DFT-r2SCAN run on Nb9Fe2Ru [C2/m], -1% biaxial strain in the (001) plane finished: cell parameter a = 8.945 Å, b-axis lattice constant = 6.310 Å, cell parameter along the c axis = 7.179 Å, D_calc = 9.040 g/cc, avg. NN distance r_NN = 2.727 Å, min. Ru–1NN distance = 2.737 Å
DFT-r2SCAN run on BaSr5Si2O10 [Fmm2] finished: cell parameter a = 9.825 Å, b-axis lattice constant = 10.85 Å, cell parameter along the c axis = 9.956 Å, D_calc = 4.954 g/cc, avg. NN distance r_NN = 2.045 Å, min. Si–1NN distance = 1.626 Å